Computed values

Ba-Au compound BaAu₅ (space group #191), (10-10)-oriented surface, 16.0 Å thick film
functional: r²SCAN
average DOS within approximately ±0.2 eV of the Fermi level: 0.339 states/eV per atom

SrMgGe₃ (strontium magnesium germanide) (space group #63), (001)-oriented surface, 8.1 Å thick film
functional: MGGAC
average DOS within approximately ±0.2 eV of the Fermi level: 0.388 states/eV per atom

Hf-Co-Al compound HfCoAl (space group #189), (10-10)-oriented surface, 17.7 Å thick film
functional: r²SCAN
average DOS within approximately ±0.2 eV of the Fermi level: 0.767 states/eV per atom

W-Cr compound W₈Cr (space group #139), (100)-oriented surface, 9.4 Å thick film
functional: r²SCAN
average DOS within approximately ±0.2 eV of the Fermi level: 0.713 states/eV per atom

MgSc₂Ge₂ (magnesium scandium germanide) (space group #127)
functional: HSE
average DOS within approximately ±0.2 eV of the Fermi level: 0.223 states/eV per atom

Ti-Au-Zn compound TiAuZn₂ (space group #216), (110)-oriented surface, 8.8 Å thick film
functional: rev-vdW-DF2
average DOS within approximately ±0.2 eV of the Fermi level: 0.621 states/eV per atom

Sr2Mg6Zn3 (space group P-62m), (10-10) surface, 22.1 Å film
functional: WC
remark: doubtful
average DOS within approximately ±0.2 eV of the Fermi level: 0.597 states/eV per atom

Nb-In compound Nb₂In₅ (space group #127), (100)-oriented surface, 10.0 Å thick film
functional: rev-vdW-DF2
average DOS within approximately ±0.2 eV of the Fermi level: 0.848 states/eV per atom

IrNiSi (iridium nickel silicide) (space group #129), (001)-oriented surface, 11.9 Å thick film
functional: r²SCAN
average DOS within approximately ±0.2 eV of the Fermi level: 0.815 states/eV per atom

HfCrP (hafnium chromium phosphide), (001)-oriented film, t ≈ 8 Å, outermost Hf atoms replaced with Zr
functional: HSE
average DOS within approximately ±0.2 eV of the Fermi level: 0.283 states/eV per atom

Ag-Al compound AgAl₃ (space group #129), (100)-oriented surface, 8.6 Å thick film
functional: GGA-PBEsol
average DOS within approximately ±0.2 eV of the Fermi level: 0.372 states/eV per atom

Ti₄CuSi₄ (titanium copper silicide) (space group #12), (010)-oriented surface, 3.6 Å thick film
functional: DFT-LDA
average DOS within approximately ±0.2 eV of the Fermi level: 1.166 states/eV per atom